First-principles data

At the rev-vdW-DF2 level, the reaction TiCp2* → Ti(Cp)* + (Cp)* on Si/Ti-terminated C54-TiSi2(131) (axes a < b < c) shows a stretched Ti-C bond length in the TS geometry (bond breaking) of 3.44 angstrom, a rigid-slab imaginary frequency at the first-order saddle point, given as a positive number of 61 1/cm, a net QTAIM charge on the adsorbate in the transition state of 0.08 e and a zero-point vibrational energy correction to the forward reaction barrier of 0.02 eV.